Computed values

CoPd2Ni (11-20) in R3m, 4.0 Å thick by r²SCAN -> density of states within about 0.2 eV of the Fermi energy 0.712 states/eV per atom, electron spin polarization in an energy window around E_F -52.85 %, maximum spin magnetic moment on a single atom 2.214 μB
Pt7Ag4 in C2/m, (001) surface, 13.4 Å film by SG4 -> density of states within about 0.2 eV of the Fermi energy 0.880 states/eV per atom
Zr5C2N3 (110) in I4/mmm, 4.6 Å thick by r2SCAN+rVV10 -> density of states within about 0.2 eV of the Fermi energy 0.438 states/eV per atom
CsK2OsO4 in I-4m2 by GGA-PBEsol -> density of states within about 0.2 eV of the Fermi energy 0.673 states/eV per atom, electron spin polarization in an energy window around E_F 99.21 %, Hill shear modulus 16.49 GPa, E_VRH 42.84 GPa, elastic stiffness constant C11 74.93 GPa, elastic stiffness constant C12 38.30 GPa
MgZn2Al2 (100) in I4/mmm, 11.6 Å thick by TM (remark: doubtful) -> density of states within about 0.2 eV of the Fermi energy 0.412 states/eV per atom
Sc3Mn2PdGe3 (010) in Amm2, 16.9 Å thick by r²SCAN (remark: not the ground state) -> density of states within about 0.2 eV of the Fermi energy 0.425 states/eV per atom, electron spin polarization in an energy window around E_F 21.23 %, maximum spin magnetic moment on a single atom 4.110 μB
MgLaNi2P2 in P-3m1, (11-20) surface, 4.0 Å film by LDA -> density of states within about 0.2 eV of the Fermi energy 0.564 states/eV per atom
Ru2Pt3 (10-11) in R-3m, 9.4 Å thick by optB88-vdW -> density of states within about 0.2 eV of the Fermi energy 1.333 states/eV per atom
PrSn3, (111) film, about 8 Å thick, with In for the outermost Sn by GGA-PBEsol (remark: doubtful) -> density of states within about 0.2 eV of the Fermi energy 2.266 states/eV per atom
Ca3AgIn2 in P4/mmm, (110) surface, 10.5 Å film by r2SCAN+SOC (remark: doubtful) -> density of states within about 0.2 eV of the Fermi energy 0.447 states/eV per atom
Hf2Zr3N5 in I4/mmm, (001) surface, 11.3 Å film by vdW-DF2 -> density of states within about 0.2 eV of the Fermi energy 0.388 states/eV per atom
V3Ru in Fm-3m by GGA-PBEsol -> density of states within about 0.2 eV of the Fermi energy 0.554 states/eV per atom, average Fermi velocity 4.963 10⁵ m/s
orthorhombic PtSi in Pnma by r2SCAN+SOC -> density of states within about 0.2 eV of the Fermi energy 0.221 states/eV per atom
Sr2YS3 (11-20) in P-3m1, 8.1 Å thick by GGA-PBEsol -> density of states within about 0.2 eV of the Fermi energy 0.318 states/eV per atom
CuInSn (110) in F-43m, 4.5 Å thick by GAM (remark: doubtful) -> density of states within about 0.2 eV of the Fermi energy 0.332 states/eV per atom
NbMoN2 in P6_3/mmc by GGA-PBEsol -> density of states within about 0.2 eV of the Fermi energy 0.283 states/eV per atom